Simulation summary

According to DFT (r2SCAN), a Zn atom (bonded to 3 O and 1 H; to 4 O without the defect; 1.71 Å from the defect) at interstitial H (charge -1; as H on metal; nearest metals Zn at 1.6 Å, Zn at 1.7 Å, In at 2.8 Å, Zn at 2.8 Å and Zn at 3.3 Å) in amorphous In-Zn oxide (In:Zn = 1:2) (remark: not checked against measurements; a learned potential made the glass; usually not the lowest form at this charge; without the cell's charged background, about 0.2 eV higher per unit of positive charge; with the core hole its sign may differ) has an initial-state Zn 1s binding-energy shift (relative to its element's mean in the defect-free film) of 0.20 eV and an initial-state Zn 1s binding-energy shift (relative to the same atom without the defect) of 0.19 eV. According to DFT (r2SCAN), a Zn atom (bonded to 4 O; 3.39 Å from the defect) at an O vacancy holding one H (charge -1; as H on metal; the missing O was bonded to 2 In and 2 Zn; nearest metals Zn at 1.9 Å, In at 1.9 Å, Zn at 2.1 Å, In at 2.4 Å and Zn at 2.7 Å) in amorphous In-Zn oxide (In:Zn = 1:3) (remark: not checked against measurements; a learned potential made the glass; it may ionize in a larger cell; metals trap two of the electrons, and in HSE06 such forms are almost never as stable as charge +1; without the cell's charged background, about 0.2 eV higher per unit of positive charge; with the core hole its sign may differ) has an initial-state Zn 1s binding-energy shift (relative to its element's mean in the defect-free film) of 0.40 eV and an initial-state Zn 1s binding-energy shift (relative to the same atom without the defect) of 0.07 eV. According to DFT (r2SCAN), a Zn atom (bonded to 4 O; 3.86 Å from the defect) at interstitial H (charge -1; as a hydroxyl; nearest metals Zn at 2.4 Å, Zn at 2.4 Å, Zn at 2.5 Å, Zn at 2.6 Å and Zn at 2.6 Å) in amorphous In-Zn mixed oxide with a molar In-to-Zn ratio of 1:5 (remark: not checked against measurements; a learned potential made the glass; it may ionize in a larger cell; metals trap two of the electrons, and in HSE06 such forms are almost never as stable as charge +1; includes a lasting rearrangement of the glass; without the cell's charged background, about 0.2 eV higher per unit of positive charge; with the core hole its sign may differ) has an initial-state Zn 1s binding-energy shift (relative to its element's mean in the defect-free film) of -0.34 eV and an initial-state Zn 1s binding-energy shift (relative to the same atom without the defect) of -0.11 eV. At the DFT (r2SCAN) level, a Zn atom (bonded to 4 O; 3.69 Å from the defect) at an O vacancy holding two H (charge 0; as two H on metals; the missing O was bonded to 2 Ga and 1 Zn; nearest metals Ga at 1.8 Å, Zn at 2.0 Å, Ga at 2.8 Å, Zn at 3.2 Å and Zn at 3.3 Å) in amorphous Ga-Zn mixed oxide with a molar Ga-to-Zn ratio of 1:5 (remark: not checked against measurements; a learned potential made the glass; includes a lasting rearrangement of the glass; with the core hole its sign may differ) shows an initial-state Zn 1s binding-energy shift (relative to its element's mean in the defect-free film) of -0.59 eV and an initial-state Zn 1s binding-energy shift (relative to the same atom without the defect) of -0.14 eV. According to DFT (r2SCAN), a Zn atom (bonded to 4 O; 3.55 Å from the defect) at interstitial H (charge +1; as a hydroxyl; nearest metals Zn at 2.3 Å, Zn at 2.3 Å, Ga at 2.4 Å, Zn at 2.5 Å and Ga at 3.0 Å) in amorphous Ga-Zn mixed oxide with a molar Ga-to-Zn ratio of 1:1 (remark: not checked against measurements; a learned potential made the glass; without the cell's charged background, about 0.2 eV higher per unit of positive charge; with the core hole its sign may differ) has an initial-state Zn 1s binding-energy shift (relative to its element's mean in the defect-free film) of 0.18 eV and an initial-state Zn 1s binding-energy shift (relative to the same atom without the defect) of 0.06 eV.